Computed values

| formula | case | method | result |
|---|---|---|---|
| gaseous Nb(OMe)2⁻ | triplet, anion of: dimethoxoniobium | ωB97X-D3(BJ) | Hirshfeld charge on Nb -0.23 e; partial charge on each coordinated methoxy group in the Hirshfeld scheme -0.39 e; Nb Hirshfeld spin population 2.02; Hirshfeld spin population per methoxide ligand -0.01 |
| gaseous NbF5(AsH3) | name: (arsine)pentafluoroniobium | ωB97X-D3(BJ) | Hirshfeld charge on Nb 1.00 e; min. signed Hirshfeld charge on one F atom -0.26 e; most positive stockholder (Hirshfeld) charge of any F atom -0.22 e; Hirshfeld charge on the arsine ligand 0.26 e |